perturbation theory (r²SCAN) predicts that zirconium disulfide (ZrS$_2$) in P$\bar{3}$m1 has an ε$_∞$ (AMSET input) of 8.1.

perturbation theory (r²SCAN) predicts that ZnCu$_2$GeTe$_2$S$_2$ in P1 (temperature: 300, bands: hse06, carriers: electrons, doping: 19) has an ε$_∞$ (AMSET input) of 11.7.

perturbation theory (r²SCAN) gives Bi$_4$GeTe$_7$ in P$\bar{3}$m1 an ε$_∞$ (AMSET input) of 27.2.

perturbation theory (r²SCAN) gives thorium oxytelluride (ThOTe) in P4/nmm (temperature: 600, bands: hse06, carriers: holes, doping: 19) an ε$_∞$ (AMSET input) of 9.8.

perturbation theory (r²SCAN) gives MgCdZn2O4 in Pc (temperature: 900, bands: hse06, carriers: electrons, doping: 19) an ε$_∞$ (AMSET input) of 4.1.

perturbation theory (r²SCAN) gives ordered MgSn$_{0.5}$Si$_{0.5}$As$_2$ in I$\bar{4}$ an ε$_∞$ (AMSET input) of 9.2.

perturbation theory (r²SCAN) predicts that GaBeCuSe$_3$ in C222$_1$ (temperature: 600, bands: hse06, carriers: electrons, doping: 19) has an ε$_∞$ (AMSET input) of 7.6.

perturbation theory (r²SCAN) predicts that cristobalite-like germanium diselenide in I$\bar{4}$2d has an ε$_∞$ (AMSET input) of 6.9.

perturbation theory (r²SCAN) predicts that AuK$_2$P in Cmcm has an ε$_∞$ (AMSET input) of 6.1.

perturbation theory (r²SCAN) predicts that SnSr$_4$N$_4$ in P$\bar{1}$ has an ε$_∞$ (AMSET input) of 6.0.

perturbation theory (r²SCAN) gives Rb3SeS2 in P-62m an ε$_∞$ (AMSET input) of 3.1.

perturbation theory (r²SCAN) gives ScCuSrTe$_3$ in Cmcm an ε$_∞$ (AMSET input) of 9.9.

perturbation theory (r²SCAN+U) gives Ni$_3$Mg$_2$O$_8$ in C2/m an ε$_∞$ (AMSET input) of 7.5.

perturbation theory (r²SCAN) gives ordered Mg$_{0.5}$Hg$_{0.25}$Zn$_{0.25}$Se in I$\bar{4}$2m an ε$_∞$ (AMSET input) of 5.9.

perturbation theory (r²SCAN) predicts that chalcopyrite zinc tin arsenide (temperature: 300, bands: hse06, carriers: electrons, doping: 19) has an ε$_∞$ (AMSET input) of 14.0.

perturbation theory (r²SCAN) predicts that NbI$_2$Br$_2$ in Immm has an ε$_∞$ (AMSET input) of 6.3.

perturbation theory (r²SCAN) gives ordered Mg$_{0.75}$Hg$_{0.25}$Te in R3m (temperature: 300, bands: hse06, carriers: electrons, doping: 19) an ε$_∞$ (AMSET input) of 6.4.

perturbation theory (r²SCAN) predicts that NaInSn2 in P212121 has an ε$_∞$ (AMSET input) of 21.1.

perturbation theory (r²SCAN) predicts that MoIn$_6$O$_{12}$ in R$\bar{3}$ has an ε$_∞$ (AMSET input) of 5.2.

perturbation theory (r²SCAN) predicts that AgLuSe$_2$ in P2$_1$2$_1$2$_1$ has an ε$_∞$ (AMSET input) of 7.7.

perturbation theory (r²SCAN+U) predicts that Hg2WO4 in C2/c (temperature: 900, bands: hse06, carriers: holes, doping: 19) has an ε$_∞$ (AMSET input) of 5.6.

perturbation theory (r²SCAN) predicts that Ge$_3$P$_4$ in P$\bar{4}$3m has an ε$_∞$ (AMSET input) of 14.1.

perturbation theory (r²SCAN) predicts that chalcopyrite SnBeAs$_2$ has an ε$_∞$ (AMSET input) of 11.5.

perturbation theory (r²SCAN) predicts that CaY2Te4 in P2/m has an ε$_∞$ (AMSET input) of 7.3.

perturbation theory (r²SCAN) gives CdCu$_2$Cl$_4$ in P$\bar{4}$2m an ε$_∞$ (AMSET input) of 3.8.

perturbation theory (r²SCAN) predicts that Ba2InTaO6 in Fm-3m has an ε$_∞$ (AMSET input) of 4.3.

r²SCAN predicts that Cu2MgGeTe4 in I-42m (temperature: 600, carriers: electrons, doping: 19) has an ε$_∞$ (AMSET input) of 12.4.

perturbation theory (r²SCAN) gives rock-salt barium telluride an ε$_∞$ (AMSET input) of 5.3.

perturbation theory (r²SCAN) predicts that Rb$_2$As$_3$ in Fmmm has an ε$_∞$ (AMSET input) of 5.2.

perturbation theory (r²SCAN) predicts that La$_2$GeCl$_2$ in P$\bar{3}$m1 (temperature: 900, bands: hse06, carriers: electrons, doping: 19) has an ε$_∞$ (AMSET input) of 9.8.

perturbation theory (r²SCAN) predicts that BeSiSb2 in I-42d has an ε$_∞$ (AMSET input) of 12.1.

perturbation theory (r²SCAN) gives AgMg2AlTe4 in I-42m an ε$_∞$ (AMSET input) of 6.1.